Simulation summary

Crystal; Space group; System; Functional; Atomic volume [Å³/atom]
SiGe4C; P3m1, No. 156; +1.5% uniaxial strain along [1-100]; r2SCAN+SOC; 19
Ga5N2As3; R3m, No. 160; at 3 GPa; hybrid DFT (HSE06); 17